Calculated properties

## Al6Sn5 (R-3c)
r2SCAN meta-GGA results
elastic Debye temperature: 320.3 K

## CuScSe2 (P3m1)
DFT (PBEsol) results
elastic Debye temperature: 290.3 K

## SrZnOTe (P6_3mc)
DFT (PBEsol) results
elastic Debye temperature: 254.0 K

## RuW3Ni2Ag2Al8 (Fmmm)
HSE06 hybrid DFT results
elastic Debye temperature: 395.8 K

## IrNi (I4_1/amd)
HSE06 hybrid DFT results
elastic Debye temperature: 417.4 K

## HgGaAlSe3Te (P1)
r2SCAN meta-GGA results
elastic Debye temperature: 204.4 K

## ordered Cs1.5K0.5PdH2 (Amm2)
DFT (PBEsol) results
elastic Debye temperature: 124.0 K

## Mg2BeCd3S6 (P3m1)
DFT (PBEsol) results
elastic Debye temperature: 257.5 K

## ordered BeZnS0.5Te1.5 (R3m)
GAM results
elastic Debye temperature: 286.5 K

## Rh5CuAl6 (Cmmm)
DFT (PBEsol) results
elastic Debye temperature: 413.9 K

## V2Nb7 (C2/m), P = 2 GPa
DFT (PBEsol) results
elastic Debye temperature: 252.7 K

## Ba2SH2 (I4/mmm)
DFT (PBEsol) results
elastic Debye temperature: 235.6 K